Simulation summary

tetragonal BaMnIrP2 [I-4m2] by r2SCAN -> antiferromagnetic ordering temperature 340 K, magnon bandwidth 155 meV
ZnSnO3 glass, substitutional Mn on the Sn site (Mn(Sn)), mean of the individual site values by HSE06 (remark: this method missed its lab check; a learned potential made the glass; only 3 of 6 sites gave a value) -> vertical transition level (+1 → 0) relative to the valence band maximum 2.14 eV, unrelaxed charge transition level, energy below E_CBM, +1 → 0 in the +1 geometry 0.40 eV
trigonal SrRhSbO6 [P312] by r2SCAN shifted to the HSE06 gap -> 589 nm absorption coefficient due to k-conserving transitions 22 per μm
cubic Sr6TiO8 [Fm-3m], substitutional Co on the Ti site (Co(Ti)), defect formation energy minimized over growth conditions by r2SCAN with HSE06 band edges (remark: further charges may be stable) -> formation energy (EF = Eg/2) 0.57 eV
SrLaAuO3 [Cmcm], 197Au Mössbauer spectrum by r2SCAN -> quadrupole splitting ΔEQ of Au -5.97 mm/s, zz component of the Au electric-field-gradient tensor in its principal axis system -56.1 ×10²¹ V/m², EFG asymmetry parameter η at the Au site 0.11
orthorhombic Ca3Al2Si2 [Immm], n-type carriers by r2SCAN + spin-orbit coupling (remark: The undoped crystal's own electrons and holes change the coefficient by 10 μV/K or more up to 10²¹ per cm³ at 300 K, up to 10²¹ at 600 K and up to 10²¹ at 900 K, and the second set's often at heavier doping and lower temperature too. Those values, of which some even have their sign reversed, hang on the overlap, and on giving electrons and holes the same relaxation time. r2SCAN can close a real gap. HSE06 gives these bands no gap) -> thermopower at 600 K for a doping level of 1e+20 cm⁻³ -1 uV/K
Zr6FeP2 [P-62m] by r2SCAN -> asymptotic Curie temperature 223 K
rhombohedral ZnSnAsP [R3m] by r2SCAN -> √⟨u_c²⟩ of P at 298 K 0.102 Å, rms thermal displacement of P atoms normal to the c axis at 298 K 0.096 Å
tetragonal HfNbFe2 [P4/mmm] by r2SCAN + spin-orbit coupling -> magnetocrystalline anisotropy constant 0.16 MJ/m³, magnetic anisotropy ΔE 0.031 meV per magnetic atom
hexagonal SrAu3Zn2 [P6/mmm], 197Au Mössbauer spectroscopy by r2SCAN -> quadrupole splitting ΔEQ of Au 1.55 mm/s, zz component of the Au electric-field-gradient tensor in its principal axis system 13.6 ×10²¹ V/m², EFG asymmetry parameter η at the Au site 0.69
monoclinic La2MgTiO6 [P21/c], based on the r2SCAN crystal structure by G₀W₀@PBE -> calculated smallest direct band-gap energy Eg,dir 5.21 eV
Ni11Ge2Se4 [P4mm] by r2SCAN + spin-orbit coupling -> magnetocrystalline anisotropy constant -0.064 MJ/m³, magnetic anisotropy ΔE -0.015 meV per magnetic atom